Computed values

| compound | case | method | remark | result |
|---|---|---|---|---|
| hydroxylated α-Al2O3(0001) surface (15.3 bridging OH nm⁻²) | reaction O-H* + Ta(NtBu)(NEt2)3 → O-Ta(NtBu)(NEt2)2* + HNEt2 (first ligand exchange), cell cross-section 1.37 nm² parallel to the surface | r²SCAN+rVV10 | this method missed its lab check on barriers | forward reaction barrier from the adsorbed state 1.04 eV; relative energy of the transition state (zero = separated reactants) -0.22 eV; backward barrier from an intermediate 0.24 eV |
| amorphous Ta2O5 with 4.7 OH per nm² | reaction O-H* + O-TiCl3* → (O)2TiCl2* + HCl (later ligand exchange; following O-H* + TiCl4 → O-TiCl3* + HCl; the grafted Ti is bonded to two O and one OH of the surface), 1.27 nm² cell | RPBE//r²SCAN+rVV10 | r2SCAN+rVV10 missed its lab check on barriers; may be largely strain; one patch of a glass that a learned potential made | activation energy 0.42 eV; energy barrier of the reverse surface reaction, from adsorbed products 0.62 eV |
| (101) surface of α-cristobalite SiO2 with 4.9 chlorine atoms per square nanometer | etch step (*O)SiCl3 + HCl(g) → *OH + SiCl4(g) (HCl breaking the last Si-O back bond; once the site has reacted with 2 HCl), computational cell spanning 1.63 nm² in the surface plane | RPBE//r²SCAN+rVV10 | r2SCAN+rVV10 missed its lab check on barriers | ΔE‡ relative to the adsorbed reactants 2.01 eV; transition state energy E_TS referenced to the free reactants 2.06 eV; backward activation energy E_a,b (adsorbed products as reference) 2.18 eV; max(E_later − E_earlier) over all pairs of states on the reaction pathway, desorption included 2.06 eV |
| clean Co(0001) | etch step CF4(g) → CF3 (near the surface, with no covalent bond to it) + F (on 3 Co) (CF4 breaking its C-F bond), simulation cell with a 0.84 nm² cross-section parallel to the surface | rev-vdW-DF2//r²SCAN+rVV10 | not checked against measurements | intrinsic barrier from the adsorbed state 1.49 eV; apparent activation barrier relative to the separated reactants 1.36 eV; E_a,rev 0.08 eV; overall activation barrier (maximum energy increase from any state to a subsequent one) 1.49 eV |
| β-phase Ga2O3(010) surface after hydroxylation, with areal densities of 5.8 nm⁻² for terminal OH and 5.8 nm⁻² for bridging OH | reaction OH* + H2O2 → OOH* + H2O (surface group's replacement), cell cross-section 1.37 nm² parallel to the surface | HSE06-D3(BJ)//r²SCAN+rVV10 | not checked against measurements | forward reaction barrier from the adsorbed state 0.44 eV; relative energy of the transition state (zero = separated reactants) -0.47 eV; energy barrier of the reverse surface reaction, from adsorbed products 0.26 eV |
| Ge(111) surface with each topmost Ge atom bonded to one H atom | etch step (*Ge)2GeF2 + HF(g) + HF(g) → (*Ge)GeF3 + *GeH + HF(g) (HF breaking the Ge-Ge back bond, with a second HF as the proton's relay; once the site has reacted with 1 HF), computational cell spanning 1.25 nm² in the surface plane | r²SCAN+rVV10 | this method missed its lab check on barriers; a lower path may exist | ΔE‡ relative to the adsorbed reactants 2.34 eV; transition state energy E_TS referenced to the free reactants 1.34 eV; backward activation energy E_a,b (adsorbed products as reference) 1.79 eV |
| Cl-terminated Si0.5Ge0.5(100)-(2×1) with one Cl per dimer atom | etch step (*Ge)(*Si)SiCl2 + HCl(g) → (*Ge)SiCl3 + *SiH (HCl breaking the Si-Si back bond; once the site has reacted with 1 HCl), computational cell spanning 1.22 nm² in the surface plane | rev-vdW-DF2//r²SCAN+rVV10 | r2SCAN+rVV10 missed its lab check on barriers; includes the strain of a crowded layer; one random arrangement of the alloy; other bonds change too | ΔE‡ relative to the adsorbed reactants 1.47 eV; transition state energy E_TS referenced to the free reactants 1.31 eV; activation energy of the reverse reaction 1.99 eV; overall reaction barrier, taken as the greatest climb from any state to one after it 1.47 eV |
| fluorinated m-ZrO2 (-111) surface with 18.0 F per nm² | etch step HBr(g) → Br (on 1 Zr) + H (on 1 O), with the surface's Zr-F and Zr-F formed, and O-Zr and Zr-F parted (HBr splitting its H-Br bond, starting over Zr and O), computational cell spanning 1.33 nm² in the surface plane | r²SCAN+rVV10 | not checked against measurements; a higher saddle may lie on the way; a lower path may exist; the saddle covers only a later part of the step; the surface is metastable, as it has a lower form | ΔE‡ relative to the adsorbed reactants 0.91 eV; transition state energy E_TS referenced to the free reactants 0.55 eV; overall reaction barrier, taken as the greatest climb from any state to one after it 0.91 eV |
| clean bixbyite In2O3(111) surface | etch step (*Cl)2(*O)2(*OH)InCl → the surface without it + InCl3(g) (InCl3 leaving; once the site has reacted with 3 HCl), computational cell spanning 1.78 nm² in the surface plane | r²SCAN+rVV10 | not checked against measurements; a higher saddle may lie on the way; it's only for a move to another site; other bonds change too; the saddle covers only part of the step; the saddle may be that of another motion | ΔE‡ from an intermediate 1.17 eV; backward activation energy E_a,b (adsorbed products as reference) 0.91 eV; max(E_later − E_earlier) over all pairs of states on the reaction pathway, desorption included 3.04 eV |
| otherwise clean GaAs(111)A-2×2 | reaction PH3(g) + CH3* → PH2* + CH4(g) (exchange with a surface group; the molecule's H atom bonds to the surface group's C atom, and the rest of the molecule stays on the surface) at a surface Ga atom, a neighbouring As bears H, 1.66 nm² cell | RPBE//r²SCAN+rVV10 | not checked against measurements | forward reaction barrier from the adsorbed state 1.18 eV; relative energy of the transition state (zero = separated reactants) 1.07 eV; energy barrier of the reverse surface reaction, from adsorbed products 1.69 eV |
| diamond(100)-(2×1) with each dimer atom capped by one H | etch step (*C)2(*CH)CH + HF(g) → (*C)(*CH)CHF + *CH (HF breaking the C-C back bond), computational cell spanning 1.01 nm² in the surface plane | rev-vdW-DF2//r²SCAN+rVV10 | r2SCAN+rVV10 missed its lab check on barriers | ΔE‡ relative to the adsorbed reactants 4.23 eV; transition state energy E_TS referenced to the free reactants 4.13 eV; activation energy of the reverse reaction 0.76 eV; overall reaction barrier, taken as the greatest climb from any state to one after it 4.23 eV |
| InP(110) clean surface | reaction H2Se(g) → SeH* + H* (dissociative adsorption; SeH goes to the In atom and H to the P atom) at two bonded surface atoms (bare In and bare P), cell cross-section 1.47 nm² parallel to the surface | rev-vdW-DF2//r²SCAN+rVV10 | r2SCAN+rVV10 missed its lab check on barriers | forward reaction barrier from the adsorbed state 0.65 eV; relative energy of the transition state (zero = separated reactants) -0.19 eV; reverse reaction barrier 1.06 eV |
| (0001)-oriented 4H-SiC in which every outermost silicon atom carries one hydrogen atom | etch step (*C)Si(OH)3 + H2O(g) + H2O(g) → *CH + H2O(g) + Si(OH)4(g) (H2O breaking the last Si-C back bond, with a second H2O as the proton's relay; once the site has reacted with 2 H2O), computational cell spanning 0.98 nm² in the surface plane | rev-vdW-DF2//r²SCAN+rVV10 | r2SCAN+rVV10 missed its lab check on barriers; on the hexagonally stacked one of this polytype's two terraces; other bonds change too | ΔE‡ relative to the adsorbed reactants 1.97 eV; transition state energy E_TS referenced to the free reactants 0.88 eV; max(E_later − E_earlier) over all pairs of states on the reaction pathway, desorption included 1.97 eV |
| bare (001) surface of monoclinic HfO2 | etch step CH2F2(g) → CH2F (on 1 Hf and 1 O) + F (on 2 Hf), with the surface's Hf-O parted (CH2F2 breaking its C-F bond), simulation cell with a 1.06 nm² cross-section parallel to the surface | RPBE//r²SCAN+rVV10 | not checked against measurements; the surface is metastable, as it has a lower form | intrinsic barrier from the adsorbed state 1.16 eV; apparent activation barrier relative to the separated reactants 1.17 eV; E_a,rev 3.34 eV |
| clean rutile SnO2(110) surface | ligand transfer O* + COCl2 → O-COCl* + Cl*, which hands Cl to a top Sn atom (originally bonded to 5 O), simulation cell with a 1.29 nm² cross-section parallel to the surface | rev-vdW-DF2//r²SCAN+rVV10 | not checked against measurements; sensitive to the slab's thickness | E_a from the initial state of the path 0.18 eV; apparent activation barrier relative to the separated reactants -0.63 eV; E_a,rev 1.81 eV |
| F/NH-terminated β-Si3N4(0001) (6.0 F/nm², 6.0 NH/nm²) | etch step (*N)2(*NH)SiF + HF(g) + HF(g) → (*N)(*NH)SiF2 + *NH + HF(g) (HF breaking the Si-N back bond (to *N), with a second HF as the proton's relay), computational cell spanning 1.50 nm² in the surface plane | RPBE//r²SCAN+rVV10 | r2SCAN+rVV10 missed its lab check on barriers; the saddle may be that of another motion | ΔE‡ relative to the adsorbed reactants 1.12 eV; transition state energy E_TS referenced to the free reactants 0.94 eV; max(E_later − E_earlier) over all pairs of states on the reaction pathway, desorption included 1.12 eV |